First-principles data

At the LDA level, (Si, Ti)-codoped t-ZrO2 (P42/nmc) with dopants on 6.25% and 6.25% of cation sites, respectively (stress-free, Zr28Si2Ti2O64 SQS supercell, one configuration) (remark: the same calculation in r2SCAN+rVV10 missed its lab check; the monoclinic phase is strongly distorted) shows a relative energy with respect to the monoclinic phase of -15.1 meV per formula unit.